Computed values

According to r2SCAN, Sr8AlRh3O16 (I-42m, #121) has a d ln M/d ln V of 0.10 and a K of 132 GPa.
At the r2SCAN level, V4P3 (Cmcm, #63) shows a d ln M/d ln V of 8.78 and a K of 160 GPa.
According to r2SCAN, VRh5Zn4 (P4/mmm, #123) has a d ln M/d ln V of 0.61 and a K of 204 GPa.
At the r2SCAN level, Bi2CrS4 (C2/m) shows a d ln M/d ln V of 0.06 and a K of 33.3 GPa.
At the r2SCAN+rVV10 level, La2Co3 (P-3m1, #164) shows a d ln M/d ln V of 0.45 and a K of 57.4 GPa.
At the r2SCAN level, Mn2C (P-31m, #162) shows a d ln M/d ln V of 1.10 and a K of 167 GPa.
According to r2SCAN, TbTiSi (P4/nmm, #129) (remark: 4f moments left out) has a d ln M/d ln V of 0.48 and a K of 92.8 GPa.
At the r2SCAN+U level, AgNi(O2)2 (P-1, #2) shows a d ln M/d ln V of 0.22 and a K of 126 GPa.
According to r2SCAN, Fe2Pd8Sb (C2/m, #12) has a d ln M/d ln V of 0.25 and a K of 165 GPa.
At the r2SCAN level, Ru2VSi (Fm-3m, #225) shows a d ln M/d ln V of 1.21 and a K of 274 GPa.
At the r2SCAN level, ZrBe (Cmcm, #63) shows a d ln M/d ln V of 0.25 and a K of 108 GPa.
At the r2SCAN level, Ba6PdAg (P-31c, #163) shows a d ln M/d ln V of 0.04 and a K of 12.2 GPa.